Simulation summary

| Crystal | Space group | Case | Functional | Remark | Result |
|---|---|---|---|---|---|
| tetragonal InN₃Sc₂ | I4/mmm | Si replacing N (Si_N) (next to 4 In and 2 Sc), sublattice concentration 1/15 | PW91 | doubtful | net spin moment of the cell 0.981 μB |
| rhombohedral AlGaO₃ | R32 | Zn replacing Al (Zn_Al), doped with 12.5% zinc | PBEsol | - | net spin moment of the cell 0.999 μB; largest spin moment on one atom 0.111 μB |
| trigonal Ga₄SSe₃ | P3m1 | Hg replacing Ga (Hg_Ga) (site 2 of 8), doped with 12.5% mercury | LDA | doubtful | net spin moment of the cell 0.157 μB; largest spin moment on one atom 0.064 μB |
| minrecordite C₂CaO₆Zn | - | Ga replacing C (Ga_C), sublattice concentration 1/8 | PW91 | - | net spin moment of the cell 0.999 μB; largest spin moment on one atom 0.140 μB |
| triclinic N₂OSiTi | P1 | neutral Ti-site vacancy (V_Ti), supercell of 30 atoms | LDA | - | net spin moment of the cell 2 μB |
| orthorhombic ZnO (zinc oxide) | Imm2 | N replacing O (N_O), biaxial ε∥ = -4.5% on (110), 12.5% N | PBEsol | doubtful | net spin moment of the cell 0.492 μB; largest spin moment on one atom 0.179 μB |
| cubic CrH₂ (chromium dihydride) | Fm-3m | Hf replacing Cr (Hf_Cr), sublattice concentration 1/8 | PBE | not the ground state; doubtful | net spin moment of the cell 7.332 μB |
| CdCl2-type NiCl2 | R-3m | Se substituting for Cl, under -4.5% of biaxial strain in the (0001) plane, 12.5% Se | PBE+D3(BJ) | - | net spin moment of the cell 7 μB; largest spin moment on one atom 1.410 μB |